DFT results

Task: estimate the GGA-PBEsol result for a (010)-cut slab of Ca₃YZr₂N₆ (about 10 Å thick ({11-20} on the underlying hexagonal axes), with Sr for the outermost Ca).
Answer: average nearest-neighbor distance ⟨d_NN⟩ 2.211 Å, thickness d from the bottommost to the topmost atom 8.991 Å and nearest-neighbor distance between a substituted site and the rest of the film 2.648 Å

Task: estimate the DFT-LDA result for the (010) surface of Cu2HgGeSSe3 (Cm) (8.0 Å film).
Answer: calculated E_g (direct) 0.962 eV

Q: What does HSE06+D3 give for a sheet of Mo2SSe2Te (C2/m) (1 layer)?
A: The cleavage energy E_cl is 0.3 J/m².

Task: estimate the r2SCAN meta-GGA result for a substitutional palladium impurity at the cobalt site (Pd_Co) in A15 V₃Co (1 in 8) (remark: doubtful: the average over energy may be far from the value at the Fermi level itself, and can even change the other way).
Answer: electronic density of states near the Fermi level (within about 0.4 eV) 1.006 states/eV per atom

Q: What does BEEF-vdW give for Fe substituting for B in w-BN (P63mc) (1 in 36)?
A: The cell spin magnetic moment is 4.999 Bohr magnetons and the maximum spin magnetic moment on a single atom is 3.677 Bohr magnetons.

Q: What does rVV10 give for a substitutional nitrogen impurity at the sulfur site (N_S) (site 1 of 6) in TaMoS₃Te (#6) (1 in 12)?
A: The energy of substitution is 1.9 eV.

Task: estimate the r2SCAN meta-GGA result for a neutral Al-on-Cu antisite (10-fold site) in Y3Cu9Al2 (C2/m) (28-atom cell).
Answer: electronic density of states near the Fermi level (within about 0.4 eV) 0.472 states/eV per atom

Task: estimate the HSE06 hybrid DFT result for a substitutional cadmium impurity at the zinc site (Cd_Zn) in CuZnGaSe₃ (#8) (1 in 6) (remark: doubtful: it includes the strain energy of another functional's geometry).
Answer: energy of substitution 0.4 eV

Task: estimate the HSE06 hybrid DFT result for a neutral tellurium vacancy (V_Te) in AgInTe₂ (silver indium ditelluride) (#115) (32-atom cell).
Answer: calculated largest gap near E_F 0.868 eV and calculated ε(lowest unoccupied) − ε(highest occupied) 0.868 eV
In the lab, undoped AgInTe2 (chalcopyrite, I-42d) shows a band gap of 0.96 eV.

Task: estimate the r2SCAN meta-GGA result for a (110) film of HfTa2Mn3 (about 9 Å thick, with Re for the outermost Mn).
Answer: electronic density of states near the Fermi level (within about 0.2 eV) 0.769 states/eV per atom

Task: estimate the DFT-LDA result for a neutral O interstitial in CrZnSF5 (P1) (32-atom cell).
Answer: cell spin magnetic moment 12 Bohr magnetons and maximum spin magnetic moment on a single atom 2.956 Bohr magnetons

Task: estimate the DFT-LDA result for a substitutional boron impurity at the tellurium site (B_Te) in 1T-palladium ditelluride (1 in 18).
Answer: electronic density of states near the Fermi level (within about 0.4 eV) 0.495 states/eV per atom

Task: estimate the r2SCAN+rVV10 result for a neutral manganese vacancy (V_Mn) in HMnCl₃ (#2) (30-atom cell) (remark: not the ground state).
Answer: calculated largest gap near E_F 1.495 eV and calculated ε(lowest unoccupied) − ε(highest occupied) 0.000 eV

Task: estimate the HSE06 hybrid DFT result for KIrF6 (R-3m).
Answer: cell volume per atom 16 Å³/atom

Task: estimate the GGA-PBEsol result for RaBiSbO₆ (#5).
Answer: cell volume per atom 17 Å³/atom

Task: estimate the r2SCAN meta-GGA result for a (11-20) film of IrRhZn4Si2 (about 8 Å thick).
Answer: E_vac − E_F 4.9 eV

Q: What does r2SCAN+D3(BJ)-ATM give for a LiRuO₃(100) slab (#62) (10.3 Å film)?
A: The E_vac − E_F is 5.2 eV.

Q: What does GGA-PBEsol give for Co₃Zn (#187)?
A: The ΔE_f is 0.0 eV per atom.

Q: What does rVV10 give for a 2D form of Ge₂ZrF₈ (#12) (3 layers)?
A: The cleavage energy E_cl is 0.3 J/m².

Task: estimate the SOGGA result for W3SiO8 (Immm).
Answer: calculated band gap 0.0 eV

Task: estimate the PBEsol+DMFT result for Fe₇Co₅Ni₂ (#123).
Answer: largest screened d-shell local moment in the paramagnetic phase 2.547 Bohr magnetons and instantaneous d-shell moment (maximum over sites) 2.751 Bohr magnetons

Task: estimate the GGA-PBEsol result for a Ti₃Co₅Al₂(110) slab (#123) (8.2 Å film).
Answer: total magnetic moment per atom 0.0 μB per atom

Q: What does GGA-PBEsol give for β-tridymite SiO2 (P63/mmc) (remark: doubtful)?
A: The hole effective mass m_h* harmonically averaged over directions is 1.456 m0.

Task: estimate the GGA-PBEsol result for AgCuIn2Te4 (I-42m) (remark: without LO-TO splitting).
Answer: ω_max(Γ) 176 1/cm